DFT results

crystal, space group, case, theory, remark, result
polar orthorhombic (Pca21) ZrO2 with Ga on 12.5% of the cation sites and F on 6.25% of the anion sites, -, "stress-free, one quasi-random Zr28Ga4O60F4 cell", DFT (r2SCAN), "not checked against measurements; uncertain, as one strain is very soft", Hill bulk modulus 175 GPa; Hill shear modulus 77 GPa
bare (110) face of tungsten, -, "reaction MoO2Cl2 → MoO2Cl2* (between the inhibitors) at a full inhibitor layer of pyridine (bound by pyridine → C5H4N* + ½ H2; 4.7 per nm²), supercell area of 1.48 nm²", r2SCAN+rVV10, "not checked against measurements; the inhibitors move aside, over an unknown barrier; the top may be a constrained point on the way into the layer", transition-state energy (relative to the separated reactants) -0.76 eV
isolated Be⁰–V⁰ atom pair, -, lowest-energy electronic state found, scalar-relativistic r2SCAN, -, highest occupied orbital energy (0.7 Å apart) -2.71 eV; highest occupied orbital energy (0.8 Å apart) -2.98 eV; highest occupied orbital energy (0.9 Å apart) -3.33 eV; highest occupied orbital energy (1 Å apart) -3.70 eV; highest occupied orbital energy (1.1 Å apart) -4.07 eV; highest occupied orbital energy (1.2 Å apart) -4.41 eV
a vacancy of O at the 180° domain wall on (010) in polar orthorhombic (Pca21) HfO2, -, "with the tetragonal pattern reversed and the polar layers in register, which is locally Pbca, charge +2, defect at (0.25, 0.25, 0.25) of the non-polar parent's cell, 4-fold O site, one defect per 53 Å² of wall", LDA on r2SCAN+rVV10 geometries, "not checked against measurements; uncorrected for its images' field, which can attract the wall", size of its energy difference between the two domains 0.001 eV
ion-pair process e⁻ + Ru(CO)4(N2) → [Ru(CO)4]⁻ + [N2]⁺ + e⁻ (gas phase), -, -, ωB97M-V//ωB97X-D3(BJ), not checked against measurements; far from the other functionals, thermochemical threshold energy at 0 K 14.55 eV
amorphous In-Ga-Zn-O (In:Ga:Zn = 1:3:2), -, "In atom (neighbours O at 2.06, 2.09, 2.22, 2.36 and 2.42 Å; nearest metal Zn at 2.93 Å; 2.07 Å from the defect) with the most spin in its sphere at an O vacancy (charge +1; the missing O was bonded to 2 In, 1 Ga and 1 Zn; nearest metals In at 2.1 Å, Zn at 2.2 Å, In at 2.4 Å, Ga at 3.0 Å and Zn at 3.1 Å)", LAK on r2SCAN geometries, a learned potential made the glass; this form is never the stable one in HSE06, net s spin on the atom (in its PAW sphere) 0.082 electrons; net p spin on the atom (in its PAW sphere) 0.050 electrons; net d spin on the atom (in its PAW sphere) 0.006 electrons
"clean Si(001)-2×1, with one Sn atom in the nearest like top site that isn't bonded to the site", -, "reaction AsH3(g) → AsH2* + H* (dissociative adsorption) at the two atoms of one dimer (bare Si and bare Si), 2.36 nm² cell", r2SCAN+rVV10, -, length of the new As-Si bond in the product 2.38 Å; length of the new H-Si bond in the product 1.49 Å
surface reaction Ti(C2H4)F3(a) → TiF3(a) + C2H4(a) over Al-terminated TiAl(110) (γ phase), -, -, rev-vdW-DF2, this method puts whole depositions too far uphill, reaction energy (each species adsorbed separately) 0.70 eV
gas-phase dissociation Zn(iBu) → Zn + iBu, -, -, r2SCAN-D4//ωB97X-D3(BJ), not checked against measurements, bond dissociation energy at 0 K 0.58 eV
gas-phase oxidative addition Pt(CH3)2(cod) + SiH4 → PtH(SiH3)(CH3)2(cod), -, "cod: 1,5-cyclooctadiene", transition-state theory with Eckart tunneling on PW6B95-D3(BJ)//ωB97X-D3(BJ), the same calculation in ωB97M-V missed its lab check on rates; may be far slower at low pressure, "log10 of the rate constant in cm³ molecule⁻¹ s⁻¹ (100 °C, high-pressure limit) -23.2; log10 of the rate constant in cm³ molecule⁻¹ s⁻¹ (200 °C, high-pressure limit) -21.3; log10 of the rate constant in cm³ molecule⁻¹ s⁻¹ (300 °C, high-pressure limit) -19.9; log10 of the rate constant in cm³ molecule⁻¹ s⁻¹ (400 °C, high-pressure limit) -19.0"
"TiN(111), with a full layer of O in the places of the next N, and H on one O in three", -, "N atom (in C6H20N3Sn, which has no bond to the surface; bonded to 2 C and Sn) of reacted Sn(NMe2)4 (split into C6H20N3Sn (with H2 from the slab, with no bond to the surface) and C2H7N (with H from the slab, with no bond to the surface)), coverage 1.08 per nm²", r2SCAN on r2SCAN+rVV10 geometries, an idealized termination; other products may be lower, Bader charge of N (ground state) -1.29 e
"SiGe:P (F-43m, N_P = 3.7×10²⁰ cm⁻³, 1.56% of Ge sites)", -, "ordered alloy, periodically repeated neutral dopants, lattice constants fixed at the undoped r2SCAN values, no SOC", DFT (r2SCAN), the same calculation in HSE06 missed its lab check, optical effective mass (undoped host with as many electrons in rigid bands) 0.333 m_e; unscreened plasma energy (undoped host with as many electrons in rigid bands) 1.23 eV
amorphous In-Ga-Zn oxide (In:Ga:Zn = 2:1:1), -, "O atom (bonded to 3 In and 1 Ga at 1.84 to 2.61 Å), defect-free, quenched sample 3", LAK on r2SCAN geometries, such values missed their lab check; a learned potential made the glass, quadrupole coupling C_Q of ¹⁷O 4.42 MHz
"tetragonal (P42/nmc) Hf0.5Zr0.5O2 with Al on 12.5% of the cation sites, Si on 6.25% of the cation sites and compensating vacancies on 3.12% of the O sites", -, "stress-free, one quasi-random Hf13Zr13Al4Si2O62 cell", DFT (r2SCAN), "the same calculation in r2SCAN+rVV10 missed its lab check; the tetragonal cell is distorted, and is tetragonal only on average; linear only in small fields", mean static permittivity (at fixed strain) 24.5; lowest principal static permittivity (at fixed strain) 19.5; middle principal static permittivity (at fixed strain) 26.1; highest principal static permittivity (at fixed strain) 28.1
Ti4P3, I-43d, DFT-r2SCAN optimised crystal structure, LAK, -, mean Fermi velocity 3.16 ×10⁵ m/s
PF* → F* + P* on Al/Rh-terminated RhAl(110), -, -, rev-vdW-DF2, not checked against measurements, reaction energy (each species adsorbed separately) -0.07 eV
Σ9 (221)[1-10] symmetric tilt grain boundary in CsCl-type NiAl, -, "stretched perpendicular to the GB plane at 0 K, in-plane lattice parameters fixed, bicrystal of 56 sites, 4.0 Å minimum width, GBs 14 Å apart, energy cutoff of 450 eV, strain measured from the undoped bicrystal length, tension taken as positive", RPBE, a lower structure of the boundary may exist, normal stress (at 0% strain) -0.2 GPa; normal stress (at 3% strain) 5.5 GPa; normal stress (at 6% strain) 10.1 GPa; normal stress (at 9% strain) 13.6 GPa; normal stress (at 12% strain) 16.0 GPa; normal stress (at 15% strain) 17.3 GPa
"O-MoO2Cl*-bearing amorphous Ta2O5 surface with 4.7 OH per nm², made by O-H* + MoO2Cl2 → O-MoO2Cl* + HCl", -, "H2 adsorbed, surface cell area 1.27 nm², p = 10 Pa", transition-state theory on HSE06-D3(BJ)//r2SCAN+rVV10, not checked against measurements; one patch of a glass that a learned potential made; the precursor's own reaction is doubtful; the reference surface relaxed to a lower form; the slab has a lower form, "log10 of the equilibrium fractional coverage by the intact molecule, ignoring reactions (250 °C) -7.6"
a 5-atom Ru cluster on bare TiC(100), -, unreacted with the surface, DFT-PBEsol, the same calculation in r2SCAN+rVV10 missed its lab check, energy of the heaped or upright form less the flat-lying form 0.64 eV
"Si0.5Ge0.5(100)-(2×1), with one H on each dimer atom", -, "etch step (*Ge)2(*SiH)GeH + HF(g) + HF(g) → (*Ge)2(*SiH)GeF + HF(g) + H2(g) (HF replacing H, with a second HF as the proton's relay), cell area 1.22 nm²", ωB97M-V//r2SCAN+rVV10, not checked against measurements; one random arrangement of the alloy, "co-adsorption energy of both molecules before reaction (negative if bound) -0.52 eV; reaction energy (from the separated reactants to the separated products) -0.27 eV; reaction energy (from the separated reactants to the adsorbed products, before desorption) -0.81 eV; desorption energy of both gaseous products 0.54 eV"
Cl at the Cu/TiN coincidence phase boundary with (111) planes facing each other and N-terminated TiN, -, "Γ = 1/0.66 atoms/nm², 4:3 interface supercell, twisted by 30°, TiN lattice strained -2.4% and -2.4%", DFT (r2SCAN), "not checked against measurements; an idealized interface, with no sites tried inside the TiN", segregation energy from a substitutional site in bulk Cu (negative if bound) (most stable site) -0.45 eV
gaseous SiBr(CH3)3, -, 10 Pa in a N2 background of 100 Pa, unimolecular rate theory on PBE0-D3(BJ), the same calculation in ωB97M-V missed its lab check on main-group rates; faster routes may be missing, log10 of the total one-step unimolecular decomposition rate in s⁻¹ (100 °C) -28.2; log10 of the total one-step unimolecular decomposition rate in s⁻¹ (200 °C) -18.5; log10 of the total one-step unimolecular decomposition rate in s⁻¹ (300 °C) -12.6; log10 of the total one-step unimolecular decomposition rate in s⁻¹ (400 °C) -8.7; temperature at which the total one-step unimolecular decomposition rate reaches 0.01 s⁻¹ 650 °C
third transition state in the aqueous cleavage of the Si-Ge bond of SiH2(OH)-GeH3 (a cluster model of SiGe) by F⁻, -, "3 further explicit waters, etchant at 1 mol/L, associative path; at this point: H transfer", B3LYP-D4/C-PCM, -, Si-Ge distance (bond to the leaving group) 4.187 Å; magnitude of the imaginary frequency 1170 cm-1
4H-carborundum, P6_3mc, "substitutional arsenic on the silicon site paired with hydrogen in an interstitial position, ground-state structure at each charge state q", DD-r2SCAN, not checked against measurements, lowest principal value of the elastic dipole (positive if it expands the crystal) (charge 0) 5.5 eV; middle principal value of the elastic dipole (positive if it expands the crystal) (charge 0) 6.2 eV; highest principal value of the elastic dipole (positive if it expands the crystal) (charge 0) 7.8 eV